DFT results

At the DFT-HSE06 level, a Ge–O defect pair (Ge(Al)–Oᵢ) in alpha-aluminum oxide (charge 0, spin 1/2, about C1 symmetry, nucleus: Al with 7 O at 1.85 to 2.15 Å, 1.87 Å from the atom with the most spin) (remark: this charge is never the stable one; the isotropic part lacks core polarization) shows an aluminum-27 A-tensor principal value closest to zero of -27.6 MHz, an intermediate-magnitude principal component of A(²⁷Al) of -30.0 MHz and a principal ²⁷Al hyperfine coupling of largest magnitude of -31.1 MHz.
At the DFT-HSE06 level, a C–Hf defect pair (C(N)–Hf(Al)) in wurtzite aluminum nitride (space group P6₃mc, no. 186) (charge -1, spin 1/2, about Cs symmetry, nucleus: Al with 4 N at 1.85 to 1.90 Å, 3.2 Å from the atom with the most spin, mean of 2 alike) (remark: the isotropic part lacks core polarization) shows an aluminum-27 A-tensor principal value closest to zero of 20.7 MHz, an intermediate-magnitude principal component of A(²⁷Al) of 21.2 MHz and a principal ²⁷Al hyperfine coupling of largest magnitude of 24.3 MHz.
At the DFT-HSE06 level, an Al–O defect pair (Al(Si)–O(N)) in disilicon dinitride oxide (Si₂N₂O) (space group Cmc2₁, no. 36) (charge -1, spin 1/2, about C1 symmetry, nucleus: Al with 2 O at 1.71 to 1.74 Å and 2 N at 1.83 to 1.84 Å, part of the defect, 3.65 Å from the atom with the most spin) (remark: this charge is never the stable one; the isotropic part lacks core polarization) shows an aluminum-27 A-tensor principal value closest to zero of -0.32 MHz, an intermediate-magnitude principal component of A(²⁷Al) of 0.38 MHz and a principal ²⁷Al hyperfine coupling of largest magnitude of -0.39 MHz.
At the DFT-HSE06 level, an Al–P defect pair (Al(Si)–P(Si)) in hafnium orthosilicate (HfSiO₄) (space group I4₁/amd, no. 141) (charge -1, spin 1/2, about C1 symmetry, nucleus: Al with 4 O at 1.72 to 1.73 Å, part of the defect, 3.75 Å from the atom with the most spin) (remark: this charge is never the stable one; the isotropic part lacks core polarization) shows an aluminum-27 A-tensor principal value closest to zero of 0.31 MHz, an intermediate-magnitude principal component of A(²⁷Al) of -0.40 MHz and a principal ²⁷Al hyperfine coupling of largest magnitude of -0.46 MHz.
According to DFT-HSE06, Al on Zr's site next to Ge on Zr's site in monoclinic ZrO2 (space group P21/c) (charge 0, spin 1/2, about C1 symmetry, nucleus: Al with 6 O at 1.88 to 2.01 Å, part of the defect, 1.93 Å from the atom with the most spin) (remark: a lower, rearranged state exists; the isotropic part lacks core polarization) has an aluminum-27 A-tensor principal value closest to zero of -19.3 MHz, an intermediate-magnitude principal component of A(²⁷Al) of -22.6 MHz and a principal ²⁷Al hyperfine coupling of largest magnitude of -22.8 MHz.